DFT results

Compound  Space group  System  Functional  Remark  Result
Al2BP2As  #156  point defect Si_Al (site 4 of 4), 1-in-16 replacement  GGA-PBEsol  doubtful  theoretical maximum gap around the Fermi energy 0.294 eV
Pt2La3Ge4  #12  -  optB88-vdW  -  formation enthalpy -0.96 eV atom⁻¹
AuBa2O2F  #166  -  HSE06  -  theoretical band-gap energy 3.60 eV
Sc3AsTe  #11  point defect In_Sc (12-fold site), 1-in-18 replacement  r²SCAN+SOC  doubtful: it includes the strain energy of another functional's geometry  substitutional energy 0.72 eV
Pb4SSeTe2  #10  point defect S_Te× (site 2 of 2), 32-site supercell  LAK  doubtful: the cells may differ in a second way, such as a distortion that only some of them made, so their differences needn't come from the stated change  theoretical maximum gap around the Fermi energy 1.177 eV; theoretical energy of the lowest unoccupied state relative to the highest occupied state 1.177 eV
Y8SiTe3Se3  #166  point defect S_Se, 1-in-6 replacement  GGA-PBEsol  -  electronic DOS in a window of about ±0.4 eV centered on the Fermi energy 0.453 states/eV per atom
Ga4Mn3  #166  (10-11) face, 3.5 Å slab  r²SCAN+rVV10  -  work function 4.15 eV
KHBr2  #140  (100) face, 7.3 Å slab  LDA  doubtful: it includes the strain energy of another functional's geometry  surface formation energy 0.16 J/m^2